Simulation summary

According to r2SCAN, hexagonal Ag2CoSn (P63/mmc, #194) (remark: doubtful) has a volume of 17.8 Å³ per atom. According to PBEsol, InAlPAs (R3m) (+1% biaxial strain in the (0001) plane) has a volume of 24.4 Å³ per atom.